DFT results

compound, space group, system, theory, result
TiSnS2Se2, Pm, at 4 GPa, r²SCAN+D3(BJ), maximum first-shell Sn–neighbour separation r_max 2.647 Å; relative volume variation -9.375 %
La2RuP, Amm2, -, PBEsol+DMFT, max. long-lived d moment (PM state) 0.101 μB; maximum equal-time d-shell moment 1.503 μB; ratio of the quasiparticle effective mass to the band mass 1.063
Zr2N2Se, P63/mmc, at 4 GPa, HSE06 hybrid DFT, calculated smallest valence-to-conduction band gap at the same k-point 2.505 eV
Na2CuAsSe4, I-42m, on the lattice of Na2CuAsS4, HSE06 hybrid DFT, calculated smallest valence-to-conduction band gap at the same k-point 1.240 eV
nickel monosilicide, Pmmn, -, PBEsol+DMFT, max. long-lived d moment (PM state) 0.000 μB; maximum equal-time d-shell moment 0.971 μB; ratio of the quasiparticle effective mass to the band mass 1.134
InGa4Al2Sb7, R3m, -, GGA-PBEsol, volume per atom 30 A^3/atom
CsPbTlCl6, P312, +1% biaxial strain in the (11-20) plane, r2SCAN meta-GGA, volume per atom 38 A^3/atom
silver zinc phosphate, I-4, +0.8% biaxial strain in the (001) plane, HSE06 hybrid DFT, calculated band gap 3.8 eV
VMg3Se4, P-43m, -, GGA-PBEsol, net spin moment 0.4 μB/atom
ZrRu4Si3, P4/mmm, -, PBEsol+DMFT, calculated band gap 0.0 eV
Au4H4SeS3, Cm, -2.4% biaxial strain in the (100) plane, ωB97X, calculated band gap 6.2 eV
Mg4SiGeO8, I-4, -, r²SCAN+D3(BJ)-ATM, volume per atom 12 A^3/atom